{"compound": "free-standing HfO2 slab (parent phase: monoclinic P21/c, orientation: (011), cation layers: 8)", "system": "after replacement of 3 O with 3 NH per 37 Å² on each of the two surfaces", "method": "r2SCAN+rVV10", "remark": "not checked against measurements", "⟨d_bond⟩ in cation layer 1 from the surface (both faces averaged) [angstrom]": 2.090, "⟨d_bond⟩ in cation layer 2 from the surface (both faces averaged) [angstrom]": 2.145, "⟨d_bond⟩ in cation layer 3 from the surface (both faces averaged) [angstrom]": 2.127, "⟨d_bond⟩ in cation layer 4 from the surface (both faces averaged) [angstrom]": 2.123}